DFT results

GaNdTe₂ in R3̄m, rhombohedral, temperature: 300 by r2SCAN+rVV10 (remark: without scattering by electrons) → κL along the highest-κ direction at 300 K (r2SCAN, BTE) 1.35 W m⁻¹ K⁻¹, lattice contribution to the thermal conductivity at 300 K (directional average, single isotope per element, r2SCAN + BTE) 1.28 W m⁻¹ K⁻¹, lattice thermal conductivity along the a axis at 300 K from the Boltzmann transport equation with r2SCAN 1.35 W m⁻¹ K⁻¹, component of the lattice thermal conductivity tensor along b at 300 K (DFT-r2SCAN, BTE) 1.35 W m⁻¹ K⁻¹, c-axis phonon thermal conductivity κph at T = 300 K (Boltzmann transport equation, r²SCAN meta-GGA) 1.11 W m⁻¹ K⁻¹
V₃InO₈ in P1, triclinic by r2SCAN+U → rigidity modulus 45 GPa, elastic modulus (E) 123 GPa
Ni₄Sc₃Ge₄ in Immm, orthorhombic by linear response in r2SCAN → EPC constant λ 0.29
Pd₄SrSb₂ in P4₂/mnm, tetragonal, (210) surface by r²SCAN → electron work function 3.54 eV
Bi₃OSe₃ in P6₃/m, hexagonal by r2SCAN+rVV10 → ρ 7.44 g/cc, decomposition energy ΔEd (compound minus competing phases) 121 meV/atom, cohesive energy (E_coh) 3.17 eV atom⁻¹, electronic density of states at the Fermi level N(EF) 0.21 per eV per atom
Sn₂CdMgAs₄ in I4̄, tetragonal, (101) surface by r2SCAN+rVV10 → surface energy γ 0.75 J m-2
V₄CaO₆ in P2₁/m, monoclinic, element: O by r2SCAN+U, harmonic → lowest q = 0 optical phonon wavenumber at the r2SCAN+U level (negative for an unstable mode) -87 cm-1, highest zone-centre mode frequency from r²SCAN+U, neglecting LO–TO splitting 574 cm-1, lowest phonon frequency at cell-doubling wave vectors (r2SCAN+U, negative if imaginary) -255 cm-1, r2SCAN+U most negative phonon frequency (0 if no imaginary modes) -255 cm-1, upper limit of the r²SCAN+U phonon spectrum 597 cm-1
Zr₅HfSi₄ in P4/m, tetragonal, (211) surface by r²SCAN → surface energy γ 2.00 J m-2